InSr2Ge3 (100) (space group Pnma) was studied in DFT-r2SCAN (remark: perhaps lowered by a distortion), where its specific surface energy equals 0.71 J m⁻².

CuPt-ordered In0.5Ga0.5P (01-15) was studied in DFT-r2SCAN (remark: may be polar), where its specific surface energy equals 1.00 J m⁻².

Th2CN4 (01-11) (space group P-3m1) was studied in DFT-r2SCAN, where its specific surface energy equals 0.79 J m⁻².

Within DFT-r2SCAN, Nb2Zr6O17 (711) (space group C2) is found to have a specific surface energy of 1.23 J m⁻².

Within DFT-r2SCAN, Sn3Hf5 (11-20) (space group P63/mcm) is found to have a specific surface energy of 1.64 J m⁻².

Within DFT-r2SCAN, ordered CdSe0.5S0.5 (102) (space group I-42d) is found to have a specific surface energy of 0.41 J m⁻².

Within DFT-PBEsol, the (112) surface of Ti5N2 (space group C2/c) is found to have a specific surface energy of 2.39 J m⁻².

The (121) surface of W2CoB2 (space group Immm) (no spin) was studied in DFT-r2SCAN, where its specific surface energy equals 3.57 J m⁻².

Pd3Zr7 (40-41) (space group P63mc) was studied in DFT-r2SCAN, where its specific surface energy equals 1.68 J m⁻².

Within r2SCAN+rVV10, Sn2Na2Se3 (11-1) (space group P21/c) (remark: perhaps lowered by a distortion) is found to have a specific surface energy of 0.41 J m⁻².

La4Sb3 (321) (space group I-43d) was studied in r2SCAN+rVV10, where its specific surface energy equals 1.04 J m⁻².

Ta3RhS6 (0001) (space group P6322) was studied in r2SCAN+rVV10, where its specific surface energy equals 0.89 J m⁻².

The (110) surface of Rh3SnBi2 (space group Cmcm) was studied in DFT-r2SCAN, where its specific surface energy equals 1.12 J m⁻².

Within DFT-r2SCAN, PbPo (210) (space group Fm-3m) is found to have a specific surface energy of 0.26 J m⁻².

Within DFT-r2SCAN, InNaK2Sb2 (130) (space group Cmce) is found to have a specific surface energy of 0.28 J m⁻².

Within DFT-r2SCAN, Al2IrOs (110) (space group Fm-3m) is found to have a specific surface energy of 2.65 J m⁻².